Simulation summary

At the HSE06 hybrid DFT level, cubic NiScSn in No. 216 shows a density of states within about 0.2 eV of the Fermi level of 0.732 states/eV per atom and a mean Fermi velocity of 4.294 10⁵ m/s. According to DFT (PBEsol), tetragonal Al2AuSc3 (1 1 0) in No. 123 (slab thickness = 7.2 Å) has a work function of 3.99 eV. At the DFT (PBEsol) level, orthorhombic CoGe2Zr3 (1 0 0) in No. 62 (slab thickness = 5.3 Å) shows a surface energy of 1.91 J/m2. According to DFT (PBEsol), Nb_{Ba} in rhombohedral Ba2BiO6Ta in No. 148 (1 out of 6) (remark: doubtful) has a net spin moment of the cell of 0.116 μB and a largest spin moment on one atom of 0.022 μB. At the DFT (PBEsol) level, La_{Sr} in cubic MnO6Sr2Zr in No. 225 (1 out of 8) (remark: not the ground state) shows a net spin moment of the cell of 11 μB and a largest spin moment on one atom of 2.285 μB. According to r2SCAN meta-GGA, V_{In}⁰ in orthorhombic Ca5InSi2 in No. 69 (32-atom supercell, referenced to the pure elements) has a defect formation energy of 1.57 eV. According to DFT-LDA, P_{C} (site 1 of 3) in rhombohedral C5N3Zr8 in No. 166 (x_P = 10%) has a density of states within about 0.4 eV of the Fermi level of 0.255 states/eV per atom. According to r2SCAN+D3(BJ), monoclinic AtBi in No. 12 has a theoretical widest gap near the Fermi level of 0.597 eV and a theoretical gap between filled and empty levels of 0.597 eV. At the WC level, Ag4TeS5 in I4/m shows a density of states within about 0.4 eV of the Fermi level of 0.452 states/eV per atom. At the PBEsol+DMFT level, cubic MgNi4Sb in No. 216 shows a largest lasting moment of a d shell in the paramagnet of 0.141 μB and a largest instantaneous moment of a d shell of 0.987 μB. According to r2SCAN meta-GGA, As_{Se} in orthorhombic Fr2PdSe2 in No. 71 (1 out of 14) has a net spin moment of the cell of 1 μB and a largest spin moment on one atom of 0.316 μB. According to DFT (PBEsol), a neutral Te interstitial in MgCdZn4Te6 in Pmm2 (24-atom cell, from the pure elements) has a defect formation energy of 1.96 eV. According to r2SCAN meta-GGA, Li_{Mg} (site 1 of 2) in rhombohedral CoMg2O6W in No. 146 (1 out of 8) (remark: doubtful: the run may have ended in a false, metastable or unconverged electronic or spin state) has a largest spin moment on one atom of 2.790 μB. According to DFT (PBEsol), a (11-20) slab of IrLaZn (approx. thickness 11 Å, Ru instead of the outermost Ir) has a work function of 3.29 eV. According to optPBE-vdW, tetragonal AlNiTi2 (1 0 0) in No. 139 (slab thickness = 10.3 Å) has a density of states within about 0.2 eV of the Fermi level of 1.093 states/eV per atom. At the DFT-LDA level, RbNbO3 in R3m shows a hole mass (harmonic mean over directions) of 1.743 m_e.